InAlAsBi (Pmm2) by DFT (PBEsol) => ρ$_{calc}$ 5.929 g/cc, mean nearest-neighbour (NN) spacing 2.611 Å, lattice parameter along the a axis 4.342 Å, unit-cell parameter b 4.413 Å, unit cell dimension c 6.223 Å, average nearest-neighbor distance at the 4-coordinate Bi site 2.779 Å
GeO$_{2}$Zn (Cmc2$_{1}$, No. 36) by DFT (PBE) => ρ$_{calc}$ 5.755 g/cc, mean nearest-neighbour (NN) spacing 1.911 Å, lattice parameter along the a axis 4.343 Å, unit-cell parameter b 4.829 Å, unit cell dimension c 9.357 Å, average nearest-neighbor distance at the 5-coordinate Zn site 2.224 Å
ordered Si$_{0.5}$Sn$_{0.5}$ (P2/c, No. 13) by GFN1-xTB (tight binding) => atomic volume 19 Å³/atom
GaSbTe2Se, sheet by r2SCAN meta-GGA => mean nearest-neighbour (NN) spacing 2.818 Å, thickness between the outermost atoms 6.875 Å, lattice parameter along the a axis 4.052 Å, average nearest-neighbor distance at the 6-coordinate Ga site 2.800 Å
MgZn2O3 (R3), +1.6% biaxial strain in the (0001) plane by MACE-MPA-0 (machine-learned potential) => atomic volume 12 Å³/atom
InGaS2, sheet by PBE0@PBE (remark: doubtful) => EA 3.9 eV
orthorhombic perovskite O$_{3}$SrZr (Pnma, No. 62) by DFT (PBE) => E$_{f}$ -3.3 eV per atom [experiment: formation enthalpy = -422.6 kcal/mol (298 K)]
ordered Cd$_{0.5}$Hg$_{0.5}$S (P3m1, No. 156), +0.75% biaxial strain in the (0001) plane by DFT (PBEsol) => atomic volume 25 Å³/atom